{"compound": "rhombohedral LaAlO₃", "system": "Vac_La–F_O center, ground-state configuration in each charge state", "method": "HSE", "remark": "rough, as the host's stress is far from linear; not checked against measurements", "pressure coefficient of the (-1/-2) transition level relative to the valence band maximum [meV/GPa]": 0, "d(EC − ET)/dp, -1/-2 level [meV/GPa]": -9}
{"compound": "alpha-quartz SiO₂", "system": "Kᵢ–Mg_Si center, ground-state configuration in each charge state", "method": "r²SCAN", "remark": "depends on the cell's size; not checked against measurements", "pressure coefficient of the (0/-1) transition level relative to the valence band maximum [meV/GPa]": 63, "d(EC − ET)/dp, 0/-1 level [meV/GPa]": 30}